Computed values

4H-CSi, Fe atom occupying a Si lattice site (Fe_Si), 4H polytype, charge 0, spin 2, on the hexagonal site of Si, about Cs symmetry, nucleus: C with 3 Si at 1.85 to 1.86 Å and 1 Fe at 1.98 Å, 1.98 Å from the atom with the most spin
functional: PBEsol on HSE06 geometries
isotropic ¹³C hyperfine coupling constant: 4.30 MHz
¹³C anisotropic hyperfine parameter b (A∥ = a + 2b): 3.85 MHz
atomic spin population (Voronoi partitioning): 0.184 electrons